First-principles data

NiTiGe in P31m, No. 157, V_Ge^0 center (next to 3 Ni and 6 Ti), 27-atom simulation cell, with respect to the elemental phases; r²SCAN; ΔE_f 3.5 eV
Y2VIr3 in R-3m, neutral Y vacancy, 24-atom cell, from the pure elements; r²SCAN+SOC; ΔE_f 3.4 eV
SnInAu in P63mc, No. 186, V_In^0 center, 24-atom simulation cell, with respect to the elemental phases; TM (remark: doubtful: it includes the strain energy of another functional's geometry); ΔE_f 0.8 eV
Zr6HfN7 in C2/m, No. 12, Hf_Zr^0 center (site 3 of 3), 28-atom simulation cell, with respect to the elemental phases; r²SCAN+D3(BJ); ΔE_f 0.1 eV
Sn3InAg12 in P4/mmm, No. 123, V_Ag^0 center (site 2 of 5), 32-atom simulation cell, with respect to the elemental phases; GGA-PBEsol (remark: doubtful); ΔE_f 0.7 eV
Pd2CsF5 in C2/c, No. 15, V_F^0 center (site 2 of 2), 32-atom simulation cell, with respect to the elemental phases; rev-vdW-DF2 (remark: doubtful: it includes the strain energy of another functional's geometry); ΔE_f 2.6 eV
Al2PAs in C2, No. 5, As_Al^0 center (next to 1 As and 3 P), 36-atom simulation cell, with respect to the elemental phases; GGA-PBEsol; ΔE_f 2.5 eV
IrRh3Ge4 in Pm, No. 6, Ir_i^0 center, 32-atom simulation cell, with respect to the elemental phases; r²SCAN; ΔE_f 2.2 eV
Zr12HfMg3 in P4/mmm, No. 123, V_Zr^0 center (site 4 of 5), 32-atom simulation cell, with respect to the elemental phases; r²SCAN-L (remark: doubtful: it includes the strain energy of another functional's geometry); ΔE_f 2.4 eV
In2Pd9La in P4/mmm, No. 123, La_In^0 center, 24-atom simulation cell, with respect to the elemental phases; MACE-MPA-0 (machine-learned potential); ΔE_f -1.5 eV
B6P5As in Cm, No. 8, V_P^0 center (site 1 of 5), 24-atom simulation cell, with respect to the elemental phases; mBEEF (remark: doubtful: it includes the strain energy of another functional's geometry); ΔE_f 4.7 eV
Ga4In4As3Sb5 in Pmm2, No. 25, As_i^0 center, 32-atom simulation cell, with respect to the elemental phases; MS0 (remark: doubtful: it includes the strain energy of another functional's geometry); ΔE_f 2.1 eV
HfSn2PtS8 in P3m1, neutral Sn vacancy (site 1 of 2), 36-atom cell, from the pure elements; rVV10; ΔE_f 3.0 eV
Pd4La2As3Te in P-4m2, No. 115, V_As^0 center (5-fold site), 30-atom simulation cell, with respect to the elemental phases; r²SCAN+SOC (remark: doubtful: it includes the strain energy of another functional's geometry); ΔE_f 2.2 eV
Al3CuTi2 in P63/mmc, No. 194, V_Al^0 center, 36-atom simulation cell, with respect to the elemental phases; GGA-PBEsol; ΔE_f 2.4 eV
AlCu2Ni in I-4m2, No. 119, Al_Ni^0 center, 32-atom simulation cell, with respect to the elemental phases; r²SCAN+rVV10; ΔE_f 0.4 eV